compound	space group	method	remark	result
Mg5AuIn	P4/mmm	r²SCAN	-	product of resistivity and electron mean free path along the least favourable axis 18.0 ×10⁻¹⁶ Ω m²
Li2RhAl	F-43m	r²SCAN	metallic, and in good metals electrons carry most of the heat	Pugh's ratio B/G 2.17; compressional wave velocity 5.57 km s⁻¹; vt 2.98 km s⁻¹; vm 3.33 km s⁻¹; characteristic Debye temperature Θ 419 K; minimum lattice thermal conductivity 1.1 W/mK
MnAuZn3	Cmcm	r²SCAN	-	intraband plasma frequency 4.07 eV; root mean square (RMS) electron velocity on the Fermi surface 5.26 ×10⁵ m/s; figure of merit ρ0λ 16.9 ×10⁻¹⁶ Ω m²; lowest free-carrier plasma energy 3.33 eV; ħω_p (max) 4.99 eV; ρλ product along the best axis 12.0 ×10⁻¹⁶ Ω m²
Ag2Te2O5	Ima2	HSE	-	theoretical smallest direct gap 3.39 eV; theoretical electronic band gap Eg with SOC included 3.08 eV; theoretical smallest same-k valence-to-conduction gap with SOC 3.33 eV